Compound; Space group; Functional; Result
PtUGe; Imm2; r2SCAN; "nearest neighbours (Pt–Ge) 2.54 Å; nearest neighbours (U–Ge) 3.05 Å; nearest neighbours (U–Pt) 3.07 Å"
ZnAuZr2; Amm2; r2SCAN; "nearest neighbours (Au–Zn) 2.65 Å; nearest neighbours (Zr–Zn) 2.83 Å"
In2MnF8; C2/m; r2SCAN+U; "nearest neighbours (Mn–F) 2.01 Å; nearest neighbours (In–F) 2.03 Å"
ZrPa3Cs3Te8; R-3m; r2SCAN+rVV10; "nearest neighbours (Zr–Te) 3.00 Å; nearest neighbours (Pa–Te) 3.11 Å; nearest neighbours (Cs–Te) 3.73 Å"